Computed values

Task: estimate the r2SCAN+rVV10 result for Ba6TeSe3S2 (C2/m).
Answer: elastic constant C44 39.2 GPa, elastic constant C55 19.6 GPa, elastic constant C66 17.1 GPa, elastic constant C15 10.2 GPa, elastic constant C25 -5.5 GPa and elastic constant C35 -4.8 GPa

Q: What does r2SCAN give for Ca2Pt2Zn3 (C2/m)?
A: The elastic constant C46 is 1.9 GPa.

Q: What does r2SCAN give for HfTaN₂ (Pbcm, #57)?
A: The elastic constant C44 is 152 GPa, the elastic constant C55 is 145 GPa and the elastic constant C66 is 213 GPa.

Task: estimate the r2SCAN result for BaEr₂S₄ (Pnma, #62).
Answer: elastic constant C11 106 GPa, elastic constant C12 36.5 GPa, elastic constant C13 42.3 GPa, elastic constant C22 127 GPa, elastic constant C23 49.1 GPa and elastic constant C33 119 GPa